First-principles data

Ni₂Pd₂Hf₃P₄ in No. 6 was studied in MACE-MPA-0 (machine-learned potential), where its lowest zone-center optical phonon frequency (negative if imaginary) equals 77.88 1/cm.
Within SevenNet-l3i5 (machine-learned potential), Ca4SnGeS6 in C2/m is found to have a lowest zone-center optical phonon frequency (negative if imaginary) of -108.6 1/cm.
C13H9NSe in P212121 (at 1 GPa) was studied in HSE06+D3(BJ), where its lowest zone-center optical phonon frequency (negative if imaginary) equals 23.63 1/cm.
PbHg₄Te₅ in No. 166 was studied in PET-OMat-S (machine-learned potential), where its lowest zone-center optical phonon frequency (negative if imaginary) equals -59.29 1/cm.
Within PBEsol, ZrPdSi in P-62m is found to have a lowest zone-center optical phonon frequency (negative if imaginary) of 97.90 1/cm.
ordered AlP₀.₆₂₅Sb₀.₃₇₅ in No. 38 was studied in PBEsol, where its lowest zone-center optical phonon frequency (negative if imaginary) equals 46.41 1/cm.
Within PET-OMAD-S (machine-learned potential), Ga₂In₃PAs₄ in No. 8 is found to have a lowest zone-center optical phonon frequency (negative if imaginary) of 47.07 1/cm.
LaIr2SnSi in I4mm was studied in PET-OMat-S (machine-learned potential), where its lowest zone-center optical phonon frequency (negative if imaginary) equals 99.59 1/cm.
MnLaNP in No. 129 was studied in MACE-MPA-0 (machine-learned potential), where its lowest zone-center optical phonon frequency (negative if imaginary) equals 96.33 1/cm.
C22H12N2O2S in P-1 (at 1 GPa) was studied in r2SCAN+D3(BJ), where its lowest zone-center optical phonon frequency (negative if imaginary) equals 42.22 1/cm.
NiRuZrHf in No. 99 was studied in SevenNet-l3i5 (machine-learned potential), where its lowest zone-center optical phonon frequency (negative if imaginary) equals 62.60 1/cm.
Within PBEsol, ZnNaAsO₄ in No. 82 is found to have a lowest zone-center optical phonon frequency (negative if imaginary) of 113.9 1/cm, an average high-frequency dielectric constant of 2.967, a polarization-averaged long-wavelength refractive index of 1.722 and a refractive index difference ne − no of 0.028.